PET-OMat-S+D3(BJ) (machine-learned potential) predicts that Sc₄InN₅ in I4/mmm has an elastic tensor component C44 of 137.3 GPa.
DFT-PBEsol predicts that the Pb₃S₂Se(110) surface in I4/mmm (film 6.0 angstroms in thickness) has an ionization potential (IP) of 4.36 eV.
rev-vdW-DF2 gives a sheet of SnPtSe4 in C2/m (2 layers) an ionization potential (IP) of 5.55 eV.
DFT-HSE06 predicts that wurtzite CdO has a calculated minimum vertical band gap of 1.116 eV. When CdO (rocksalt, Fm-3m) is measured, the smallest direct gap is 2.3 eV (optical band gap).
DFT-PBEsol predicts that the (001) surface of ScAlO3 perovskite in Pnma (4.9 Å film) has a surface energy of 1.76 J/m^2.
rev-vdW-DF2 predicts that a sheet of MoSeTe in P3m1 (3 layers) (remark: doubtful) has a CBM depth below vacuum of 4.62 eV.
DFT-PBEsol gives neutral antisite germanium on the tin sublattice in SnGe₂SeTe₂ in Cm (24-atom supercell) a calculated energy gap between occupied and unoccupied states of 0.152 eV.
r2SCAN+D3(BJ)-ATM gives a neutral indium vacancy (next to 2 As and 2 P) in In₄PAs₂Sb in Pmm2 (32-atom supercell) (remark: doubtful: the moment doesn't fit the electron count, so bands are partly filled on this k-mesh) a net spin magnetic moment per cell of 0.646 μB and a largest single-site spin moment (m_max) of 0.034 μB.